Simulation summary

NbVW2O10 (niobium vanadium tungsten oxide) (space group C2)
functional: DFT-HSE06
remark: doubtful: it includes the strain energy of another functional's geometry
E_f: -2.28 eV atom⁻¹

Na3BrI2 (space group I4/mmm), (110) surface, 9.4 Å film
functional: BLYP
VBM depth below vacuum: 5.85 eV

Fe3N2 (iron nitride) (space group Pnma), (0 0 1) face, 22.0 Å film
functional: MGGAC
DOS near EF (about ±0.2 eV): 0.447 states/eV per atom
electron spin polarization in an energy window around EF: -38.53 %
maximum local spin moment: 3.418 Bohr magnetons

ordered Zr0.75Ti0.25As (space group P3m1)
functional: r2SCAN+SOC
DOS near EF (about ±0.4 eV): 0.399 states/eV per atom

In5P2AsSb2 (space group Imm2), (100) surface, 4.4 Å film
functional: DFT-PBEsol
theoretical minimum vertical band gap: 1.415 eV

rock-salt ScP, sulfur substituting for phosphorus (S_P), 1 in 27
functional: DFT-HSE06
remark: doubtful: it includes the strain energy of another functional's geometry
substitution energy: -1.51 eV

ordered Hg0.4Zn0.6Se0.6Te0.4 (space group Cm)
functional: PET-OMAD-S (machine-learned potential)
volume: 26.9 Å³/atom

LaY4P5 (lanthanum yttrium phosphide) (space group Immm), (1 0 0) face, 8.0 Å film
functional: DFT-PBEsol
DOS near EF (about ±0.2 eV): 0.139 states/eV per atom